Calculated properties

[transition-state theory on rev-vdW-DF2//r2SCAN+rVV10] Cu native-oxide surrogate, Cu2O(100) with 5.6 bridging OH per square nanometer, HfCl4 adsorbed on a full inhibitor layer of ethanol (bound by EtOH + OH* → C2H5O* + H2O; 5.6 per nm²), less one molecule per cell,, cell footprint 1.43 nm² (remark: not checked against measurements; with estimated vibrations): Arrhenius activation energy of molecular desorption at 250 °C = 0.65 eV, lg(k_des/s⁻¹), molecular desorption, T = 150 °C = 9.7, lg(k_des/s⁻¹), molecular desorption, T = 250 °C = 11.2, lg(k_des/s⁻¹), molecular desorption, T = 350 °C = 12.2
[transition-state theory on rev-vdW-DF2//r2SCAN+rVV10] amorphous Si3N4, surface groups: 4.3 NH2/nm² + 4.3 NH/nm², bis(ethylcyclopentadienyl)ruthenium adsorbed on a full inhibitor layer of dichlorodimethylsilane (bound by SiMe2Cl2 + H* → SiC2H6Cl* + HCl; 2.6 per nm²), cell footprint 1.16 nm² (remark: not checked against measurements; one patch of a glass that a learned potential made; the slab has a lower form; with estimated vibrations): Arrhenius activation energy of molecular desorption at 250 °C = 0.64 eV, lg(k_des/s⁻¹), molecular desorption, T = 150 °C = 10.6, lg(k_des/s⁻¹), molecular desorption, T = 250 °C = 12.1, lg(k_des/s⁻¹), molecular desorption, T = 350 °C = 13.0
[transition-state theory on optB88-vdW//r2SCAN+rVV10] amorphous SiO2 with 4.1 OH per nm², MoO2Cl2 adsorbed on a full inhibitor layer of CF3COOH (bound by CF3COOH + OH* → C2O2F3* + H2O; 3.4 per nm²), less one molecule per cell,, 1.45 nm² cell (remark: not checked against measurements; one patch of a glass that a learned potential made; the slab has a lower form; with estimated vibrations): Arrhenius activation energy of molecular desorption at 400 °C = 0.65 eV, lg(k_des/s⁻¹), molecular desorption, T = 250 °C = 10.1, lg(k_des/s⁻¹), molecular desorption, T = 400 °C = 11.6, lg(k_des/s⁻¹), molecular desorption, T = 550 °C = 12.4
[transition-state theory on optB88-vdW//r2SCAN+rVV10] clean Ru(0001) surface, MoCl5 adsorbed on a full inhibitor layer of (dimethylamino)trimethylsilane (bound by SiMe3(NMe2) → SiC5H14N* + ½ H2; 1.9 per nm²), cell footprint 1.57 nm² (remark: not checked against measurements; the inhibitors move aside, over an unknown barrier; with estimated vibrations): Arrhenius activation energy of molecular desorption at 400 °C = 4.47 eV, lg(k_des/s⁻¹), molecular desorption, T = 250 °C = -24.5, lg(k_des/s⁻¹), molecular desorption, T = 400 °C = -14.9, lg(k_des/s⁻¹), molecular desorption, T = 550 °C = -8.8
[transition-state theory on optB88-vdW//r2SCAN+rVV10] amorphous Al2O3 with 7.2 OH per nm², bis(ethylbenzene)molybdenum adsorbed on a full inhibitor layer of butylphosphonic acid (bound by BuPO3H2 + OH* → PC4H10O3* + H2O; 5.4 per nm²), less one molecule per cell,, 1.11 nm² cell (remark: not checked against measurements; crowded by its periodic images; one patch of a glass that a learned potential made; the reference layer relaxed to a lower form; the slab has a lower form; with estimated vibrations): Arrhenius activation energy of molecular desorption at 250 °C = 1.16 eV, lg(k_des/s⁻¹), molecular desorption, T = 150 °C = 4.6, lg(k_des/s⁻¹), molecular desorption, T = 250 °C = 7.3, lg(k_des/s⁻¹), molecular desorption, T = 350 °C = 9.0
[transition-state theory on r2SCAN+rVV10] clean W(110) surface, bis(ethylbenzene)molybdenum adsorbed on a full inhibitor layer of 3-hexyne (bound by hexyne → C6H9* + ½ H2; 3.4 per nm²), cell footprint 1.48 nm² (remark: not checked against measurements; a structure isn't fully relaxed; with estimated vibrations): Arrhenius activation energy of molecular desorption at 250 °C = 0.74 eV, log10 of the frequency factor for molecular desorption in s⁻¹ at 250 °C = 18.4, lg(k_des/s⁻¹), molecular desorption, T = 150 °C = 9.7, lg(k_des/s⁻¹), molecular desorption, T = 250 °C = 11.4, lg(k_des/s⁻¹), molecular desorption, T = 350 °C = 12.5
[transition-state theory on optB88-vdW//r2SCAN+rVV10] hydroxylated monoclinic ZrO2 (-111) surface with a bridging OH density of 4.5 nm⁻², HfCl4 adsorbed on a full inhibitor layer of butylphosphonic acid (bound by BuPO3H2 + OH* → PC4H10O3* + H2O; 4.5 per nm²), cell footprint 1.33 nm² (remark: not checked against measurements; the reference layer relaxed to a lower form; with estimated vibrations): Arrhenius activation energy of molecular desorption at 250 °C = 1.27 eV, lg(k_des/s⁻¹), molecular desorption, T = 150 °C = 2.1, lg(k_des/s⁻¹), molecular desorption, T = 250 °C = 5.0, lg(k_des/s⁻¹), molecular desorption, T = 350 °C = 7.0
[transition-state theory on rev-vdW-DF2//r2SCAN+rVV10] amorphous HfO2 with 6.7 OH/nm², tetrakis(ethylmethylamido)hafnium adsorbed on a full inhibitor layer of butanethiol (bound by BuSH + OH* → C4H9S* + H2O; 3.3 per nm²), less one molecule per cell,, cell footprint 1.19 nm² (remark: not checked against measurements; one patch of a glass that a learned potential made; with estimated vibrations): Arrhenius activation energy of molecular desorption at 250 °C = 0.91 eV, lg(k_des/s⁻¹), molecular desorption, T = 150 °C = 9.6, lg(k_des/s⁻¹), molecular desorption, T = 250 °C = 11.7, lg(k_des/s⁻¹), molecular desorption, T = 350 °C = 13.1
[transition-state theory on rev-vdW-DF2//r2SCAN+rVV10] bare TiN(100) surface, MoOF4 adsorbed on a full inhibitor layer of bis(dimethylamino)dimethylsilane (bound by SiMe2(NMe2)2 → SiC4H12N* + C2H6N*; 1.1 per nm²), cell footprint 1.78 nm² (remark: not checked against measurements; its electronic state is in doubt; with estimated vibrations): Arrhenius activation energy of molecular desorption at 400 °C = 4.11 eV, lg(k_des/s⁻¹), molecular desorption, T = 250 °C = -21.3, lg(k_des/s⁻¹), molecular desorption, T = 400 °C = -12.4, lg(k_des/s⁻¹), molecular desorption, T = 550 °C = -6.8
[transition-state theory on optB88-vdW//r2SCAN+rVV10] bare Mo(110), MoCl5 adsorbed on a full inhibitor layer of ethanol (bound by EtOH → C2H5O* + ½ H2; 5.9 per nm²), 1.54 nm² cell (remark: not checked against measurements; the adsorbed precursor is ionized, so this holds only at about one per cell; with estimated vibrations): Arrhenius activation energy of molecular desorption at 400 °C = 2.25 eV, lg(k_des/s⁻¹), molecular desorption, T = 250 °C = -4.9, lg(k_des/s⁻¹), molecular desorption, T = 400 °C = 0.0, lg(k_des/s⁻¹), molecular desorption, T = 550 °C = 3.0
[transition-state theory on r2SCAN+rVV10] clean Cu(111) surface, H2O adsorbed on a full inhibitor layer of methanethiol (bound by MeSH → CH3S* + ½ H2; 6.1 per nm²), cell footprint 1.48 nm² (remark: this method missed its lab check on layers' densities and losses): Arrhenius activation energy of molecular desorption at 250 °C = 0.20 eV, log10 of the frequency factor for molecular desorption in s⁻¹ at 250 °C = 14.0, lg(k_des/s⁻¹), molecular desorption, T = 150 °C = 11.6, lg(k_des/s⁻¹), molecular desorption, T = 250 °C = 12.1, lg(k_des/s⁻¹), molecular desorption, T = 350 °C = 12.4, lg(k_des/s⁻¹), molecular desorption, T = 450 °C = 12.6
[transition-state theory on rev-vdW-DF2//r2SCAN+rVV10] clean Co(0001) surface, MoO2Cl2 adsorbed on a full inhibitor layer of acetylacetone (enol) (bound by Hacac → C5H7O2* + ½ H2; 2.7 per nm²), less one molecule per cell,, cell footprint 1.47 nm² (remark: not checked against measurements; with estimated vibrations): Arrhenius activation energy of molecular desorption at 400 °C = 1.92 eV, lg(k_des/s⁻¹), molecular desorption, T = 250 °C = -1.3, lg(k_des/s⁻¹), molecular desorption, T = 400 °C = 2.9, lg(k_des/s⁻¹), molecular desorption, T = 550 °C = 5.4
[transition-state theory on r2SCAN+rVV10] native oxide of tungsten, modeled as amorphous WO3 with 4.1 OH per nm², MoO2Br2 adsorbed, cell footprint 1.46 nm² (remark: not checked against measurements; one patch of a glass that a learned potential made): Arrhenius activation energy of molecular desorption at 250 °C = 0.67 eV, log10 of the frequency factor for molecular desorption in s⁻¹ at 250 °C = 17.3, lg(k_des/s⁻¹), molecular desorption, T = 150 °C = 9.2, lg(k_des/s⁻¹), molecular desorption, T = 250 °C = 10.8, lg(k_des/s⁻¹), molecular desorption, T = 350 °C = 11.8, lg(k_des/s⁻¹), molecular desorption, T = 450 °C = 12.5
[transition-state theory on ωB97M-V//r2SCAN+rVV10] amorphous TiO2 with 4.1 OH per nm², H2O adsorbed on a full inhibitor layer of acetylacetone (enol) (bound by Hacac + OH* → C5H7O2* + H2O; 2.0 per nm²), 1.46 nm² cell (remark: r2SCAN+rVV10 missed its lab check on layers' densities and losses; one patch of a glass that a learned potential made): Arrhenius activation energy of molecular desorption at 250 °C = 0.52 eV, lg(k_des/s⁻¹), molecular desorption, T = 150 °C = 9.6, lg(k_des/s⁻¹), molecular desorption, T = 250 °C = 10.8, lg(k_des/s⁻¹), molecular desorption, T = 350 °C = 11.6, lg(k_des/s⁻¹), molecular desorption, T = 450 °C = 12.2
[transition-state theory on optB88-vdW//r2SCAN+rVV10] amorphous MoO3 with 4.1 OH per nm² (a model of molybdenum's native oxide), trimethoxy(propyl)silane adsorbed, 1.46 nm² cell (remark: not checked against measurements; one patch of a glass that a learned potential made): Arrhenius activation energy of molecular desorption at 250 °C = 1.12 eV, lg(k_des/s⁻¹), molecular desorption, T = 150 °C = 6.3, lg(k_des/s⁻¹), molecular desorption, T = 250 °C = 8.9, lg(k_des/s⁻¹), molecular desorption, T = 350 °C = 10.6, lg(k_des/s⁻¹), molecular desorption, T = 450 °C = 11.8
[transition-state theory on optB88-vdW//r2SCAN+rVV10] Si(100)-(2×1):H with one H per dimer atom, tetrakis(dimethylamido)molybdenum adsorbed, cell footprint 1.18 nm² (remark: not checked against measurements; an electron probably moves on adsorption): Arrhenius activation energy of molecular desorption at 250 °C = 0.81 eV, lg(k_des/s⁻¹), molecular desorption, T = 150 °C = 8.6, lg(k_des/s⁻¹), molecular desorption, T = 250 °C = 10.5, lg(k_des/s⁻¹), molecular desorption, T = 350 °C = 11.7, lg(k_des/s⁻¹), molecular desorption, T = 450 °C = 12.6